DFT results

Cu3Ag (Imma) by r2SCAN meta-GGA -> interband imaginary permittivity ε″ at 3 eV 6.0, interband imaginary permittivity ε″ at 5 eV 5.1
AuRhZn₆ (Fmmm, orthorhombic) by r2SCAN meta-GGA -> interband imaginary permittivity ε″ at 3 eV 12, interband imaginary permittivity ε″ at 5 eV 7.0
VCr2Mn (I4/mmm) by r2SCAN meta-GGA -> interband imaginary permittivity ε″ at 0.5 eV 21, interband imaginary permittivity ε″ at 0.75 eV 20, interband imaginary permittivity ε″ at 1 eV 21, interband imaginary permittivity ε″ at 1.25 eV 26, interband imaginary permittivity ε″ at 1.5 eV 23, interband imaginary permittivity ε″ at 2 eV 30
CaPd2Al9 (I41/amd) by r2SCAN meta-GGA -> interband imaginary permittivity ε″ at 3 eV 16, interband imaginary permittivity ε″ at 5 eV 5.8
Ir₃La₂RhSi₄ (P4̄m2, tetragonal) by r2SCAN meta-GGA -> interband imaginary permittivity ε″ at 3 eV 12, interband imaginary permittivity ε″ at 5 eV 8.4
CaCuP₂ (Cmcm, orthorhombic) by r2SCAN meta-GGA -> interband imaginary permittivity ε″ at 3 eV 8.7, interband imaginary permittivity ε″ at 5 eV 9.4
Ca₂In₃Pd₂ (C2/m, monoclinic) by r2SCAN meta-GGA -> interband imaginary permittivity ε″ at 0.5 eV 76, interband imaginary permittivity ε″ at 0.75 eV 50, interband imaginary permittivity ε″ at 1 eV 37, interband imaginary permittivity ε″ at 1.25 eV 25, interband imaginary permittivity ε″ at 1.5 eV 20, interband imaginary permittivity ε″ at 2 eV 13
Ge₂LuNi (Immm, orthorhombic) by r2SCAN meta-GGA -> interband imaginary permittivity ε″ at 0.5 eV 43, interband imaginary permittivity ε″ at 0.75 eV 26, interband imaginary permittivity ε″ at 1 eV 21, interband imaginary permittivity ε″ at 1.25 eV 24, interband imaginary permittivity ε″ at 1.5 eV 24, interband imaginary permittivity ε″ at 2 eV 20
PSe₂Sn₆Te₃ (C2/m, monoclinic) by r2SCAN+rVV10 -> interband imaginary permittivity ε″ at 0.5 eV 9.3, interband imaginary permittivity ε″ at 0.75 eV 3.9, interband imaginary permittivity ε″ at 1 eV 8.4, interband imaginary permittivity ε″ at 1.25 eV 26, interband imaginary permittivity ε″ at 1.5 eV 50, interband imaginary permittivity ε″ at 2 eV 49
Al₂Ca₂Ge₂Sr (Immm, orthorhombic) by r2SCAN meta-GGA -> interband imaginary permittivity ε″ at 3 eV 14, interband imaginary permittivity ε″ at 5 eV 5.6
Au₂Ca₅Sb₅ (C2/m, monoclinic) by r2SCAN+rVV10 -> interband imaginary permittivity ε″ at 3 eV 14, interband imaginary permittivity ε″ at 5 eV 6.6
AlInScZr (P4mm, tetragonal) by r2SCAN meta-GGA -> interband imaginary permittivity ε″ at 3 eV 15, interband imaginary permittivity ε″ at 5 eV 10